Calculated properties

According to r²SCAN, LiSc$_{3}$S$_{4}$ [Cmmm, orthorhombic] has a resistivity ρ at 300 K of 30.5 μΩ-cm.
At the r²SCAN level, CaPdIn2 [Cmcm] shows a resistivity ρ at 300 K of 15.8 μΩ-cm.
According to r²SCAN, ScMg$_{2}$Ni [Cmcm, orthorhombic] has a resistivity ρ at 300 K of 25.4 μΩ-cm.
At the GGA-PBEsol level, Ge$_{2}$Se$_{3}$ [P$\bar{3}$m1, trigonal] shows a resistivity ρ at 300 K of 42.5 μΩ-cm.
According to r²SCAN, Ca$_{6}$RhPt [P$\bar{3}$1c, trigonal] has a resistivity ρ at 300 K of 26.8 μΩ-cm.
At the r²SCAN level, DyIr2Si2 [P4/nmm] shows a resistivity ρ at 300 K of 41.5 μΩ-cm.
At the r²SCAN level, ordered Mg$_{1.5}$Hg$_{0.5}$Pt [P4/mmm, tetragonal] shows a resistivity ρ at 300 K of 6.0 μΩ-cm.
According to r²SCAN, Sc$_{3}$MgIr$_{2}$ [P4/mmm, tetragonal] has a resistivity ρ at 300 K of 17.0 μΩ-cm.
At the r²SCAN level, hexagonal NPbTb2 [P6_3/mmc, No. 194] shows a resistivity ρ at 300 K of 26.8 μΩ-cm.
At the r²SCAN level, PdZnIn [Cmcm] shows a resistivity ρ at 300 K of 12.4 μΩ-cm.
At the r²SCAN level, Hf$_{2}$HgN [P6$_{3}$/mmc, hexagonal] shows a resistivity ρ at 300 K of 19.5 μΩ-cm.
According to r²SCAN, CaAg$_{2}$Al$_{3}$ [P6/mmm, hexagonal] has a resistivity ρ at 300 K of 10.7 μΩ-cm.
According to r²SCAN, Nb$_{8}$AlC$_{4}$ [C2/m, monoclinic] has a resistivity ρ at 300 K of 82.0 μΩ-cm.
At the r²SCAN level, Sc$_{3}$Cu$_{4}$Ge$_{4}$ [Immm, orthorhombic] shows a resistivity ρ at 300 K of 19.8 μΩ-cm.
At the r²SCAN level, Y3Cu6Sn5 [Immm] shows a resistivity ρ at 300 K of 30.6 μΩ-cm.
According to r²SCAN, Ti3B3N [Cmcm] has a resistivity ρ at 300 K of 37.1 μΩ-cm.
At the r²SCAN level, Y$_{2}$ZnS [Cmcm, orthorhombic] shows a resistivity ρ at 300 K of 62.0 μΩ-cm.
At the r²SCAN level, TbZrPt6 [P4/mmm] shows a resistivity ρ at 300 K of 11.2 μΩ-cm.
According to r²SCAN, rock-salt HfN [Fm-3m] has a resistivity ρ at 300 K of 15.6 μΩ-cm. Experiment gives HfN (Fm-3m) a resistivity of 32 μΩ cm (300 K).
According to GGA-PBEsol, Pd3Se2 [R32] has a resistivity ρ at 300 K of 22.5 μΩ-cm.
At the r²SCAN level, Sc$_{5}$AsTe$_{5}$ [C2/m, monoclinic] shows a resistivity ρ at 300 K of 41.0 μΩ-cm.
At the r²SCAN level, Hf2CBi [P63/mmc] shows a resistivity ρ at 300 K of 18.6 μΩ-cm.
At the r²SCAN level, YZr$_{3}$N$_{4}$ [Cmmm, orthorhombic] shows a resistivity ρ at 300 K of 17.6 μΩ-cm.
At the r²SCAN level, MgAg$_{3}$ [I4/mmm, tetragonal] shows a resistivity ρ at 300 K of 2.9 μΩ-cm.
According to GGA-PBEsol, Mo$_{3}$Si$_{4}$ [I4/mmm, tetragonal] has a resistivity ρ at 300 K of 37.1 μΩ-cm.
According to r²SCAN, CaNiSi2 [Cmcm] has a resistivity ρ at 300 K of 18.8 μΩ-cm.
At the GGA-PBEsol level, ZrAl4C4 [P-3m1] shows a resistivity ρ at 300 K of 56.8 μΩ-cm.
At the GGA-PBEsol level, titanium monoxide [P$\bar{6}$2m, hexagonal] shows a resistivity ρ at 300 K of 23.6 μΩ-cm. Experimentally, TiO (α-TiO (NaCl type), Fm-3m) has a resistivity of 281 μΩ cm (298 K, high-temperature phase, quenched from 1100 C).